Task: estimate the DD-PBE0 result for tetragonal HfSiO4 (#113).
Answer: theoretical energy gap 5.55 eV
In the lab, HfSiO4 (amorphous) shows a band gap of 6.0 eV.

Task: estimate the PET-OMAD-S (machine-learned potential) result for hexagonal Nb2CSi (#194).
Answer: bulk modulus B 198 GPa

Q: What does WC give for rhombohedral sodium rhodium oxide (NaRhO2) (#160) (remark: doubtful: it includes the strain energy of another functional's geometry)?
A: The ΔH_f is -1.12 eV atom⁻¹.

Task: estimate the HSE06 hybrid DFT result for tetragonal Rb2PI5 (#107).
Answer: ΔH_f -0.91 eV atom⁻¹

Task: estimate the PET-MAD-S 1.6+D3(BJ) (machine-learned potential) result for trigonal IrTeCl (#156).
Answer: mean atomic volume 23.4 Å³ per atom

Q: What does PET-MAD-S 1.6 (machine-learned potential) give for BeZnS2 (Pmn21)?
A: The ΔH_f is -1.13 eV atom⁻¹.

Task: estimate the DFT-LDA result for trigonal ZrV2S4Se2 (#164).
Answer: theoretical energy gap 0.00 eV

Q: What does PET-OMat-S (machine-learned potential) give for cubic nickel tin germanide (Ni4Sn5Ge3) (#215) (under uniaxial strain of +2.4% in the [001] direction)?
A: The lowest ω_opt(Γ) (< 0 if imaginary) is 37.06 cm^-1.

Q: What does PET-OMAD-S (machine-learned potential) give for monoclinic calcium arsenide (CaAs2) (#11)?
A: The Voigt–Reuss–Hill shear modulus is 29.89 GPa, the Hill-averaged Young's modulus is 75.23 GPa, the Poisson's ratio (Voigt–Reuss–Hill average) is 0.258, the longitudinal sound speed in the polycrystalline material is 4.371 km s⁻¹, the transverse elastic wave velocity in the polycrystal is 2.495 km s⁻¹ and the Debye temperature from elastic constants is 295.1 K.

Task: estimate the HSEsol result for CaO2 (Cmcm).
Answer: theoretical energy gap 4.36 eV

Q: What does DFT (PBEsol) give for cubic intermetallic VFe3 (#221) (remark: doubtful)?
A: The lowest ω_opt(Γ) (< 0 if imaginary) is 217.8 cm^-1.

Q: What does DFT (PBEsol) give for tetragonal SiSe2 (#122) (external pressure of 6 GPa)?
A: The lowest ω_opt(Γ) (< 0 if imaginary) is 81.78 cm^-1, the orientation-averaged phonon thermal conductivity at 300 K is 5.383 W/m-K, the lattice thermal conductivity perpendicular to the c axis at 300 K is 4.668 W/m-K, the c-axis lattice thermal conductivity at 300 K is 6.814 W/m-K and the average κ_L at 300 K (isotopically pure) is 5.667 W/m-K.